First-principles data

HSE predicts that Cd3Mg3S2Se4 in P-3m1 has an atomic volume of 20.8 Å3/atom.

r²SCAN predicts that Sc3In2AlN6 in P2/m has an atomic volume of 11.4 Å3/atom.

evGW0@r2SCAN predicts that chalcopyrite copper indium sulfide (+2% biaxial strain in the (001) plane) has a calculated band gap of 0.46 eV. Experiment gives unstrained CuInS2 (chalcopyrite, I-42d) a band gap of 1.55 eV.

r²SCAN gives Nb4TiN5 in Amm2 a density of states within about 0.2 eV of the Fermi energy of 0.392 states/eV per atom.